Calculated properties

Formula, Space group, System, Method, Remark, Result
Mn3Fe3Co2Pt2, No. 99, -, PBEsol+DMFT, -, largest lasting moment of a d shell in the paramagnet 3.494 μB; largest instantaneous moment of a d shell 3.670 μB
Sr2SiO4, I4/mmm, -, rigid-ion Morse (force field), -, bulk modulus 132 GPa
Hf2ZrS5Se, No. 156, -, LDA, -, formation energy -1.74 eV per atom
Al3B3N3SbP2, No. 157, (0001) in-plane biaxial strain of +1.5%, r²SCAN, -, volume 12.7 Å³ per atom
Nb4W2RhCu, R-3m, -, r²SCAN, -, elastic constant C33 342.9 GPa; elastic constant C44 62.77 GPa; Poisson's ratio (Hill average) 0.352; longitudinal speed of sound in a polycrystal 5.229 km/s; transverse speed of sound in a polycrystal 2.499 km/s; elastic Debye temperature 330.1 K
Pt2Co5Cu, Cmmm, -, PBEsol+DMFT, -, largest lasting moment of a d shell in the paramagnet 0.970 μB; largest instantaneous moment of a d shell 1.683 μB; mass enhancement of the quasiparticles 2.397
HfNbVTe6, No. 156, -, rev-vdW-DF2, -, volume 26.9 Å³ per atom
GaCu2Ag, P4/mmm, -, r²SCAN, -, density of states within about 0.2 eV of the Fermi level 0.260 states/eV per atom; mean Fermi velocity 11.02 10⁵ m/s; elastic constant C11 193.7 GPa; elastic constant C12 58.33 GPa; elastic constant C13 129.5 GPa; elastic constant C33 126.3 GPa
TaIr3O8, No. 148, -, HSE, -, calculated band gap 0.00 eV
HfZrCo2Zn2, Amm2, +4.5% shear strain between [010] and [100], PET-OMat-S (machine-learned potential), -, energy relative to the unstrained cell 8.737 meV/atom; shear stress 4.033 GPa
Ca2MgPt4Ge3, No. 115, (110) in-plane biaxial strain of -3%, GGA-PBEsol, -, calculated band gap 0.00 eV
ZrNb2VN4, P2/m, no spin, TM, doubtful: it includes the strain energy of another functional's geometry, energy relative to the ferromagnetic start 134.1 meV per V atom
Hg3ZnS2Te2, P3m1, -2.4% biaxial strain in the (0001) plane, vdW-DF2, -, "energy relative to the unstrained cell 7.671 meV/atom; mean in-plane stress, positive in tension -1.616 GPa"
Au2InPd7Sn2, Cm, on the lattice of Au2AgPd7Sn2, SCAN+rVV10, -, density of states within about 0.4 eV of the Fermi level 0.414 states/eV per atom
Ti2TaMoRh2, No. 99, -, HSE12s, without LO-TO splitting, highest zone-center phonon 278 cm⁻¹
NaScBi2O6, R3, -, HSE, -, calculated band gap 1.88 eV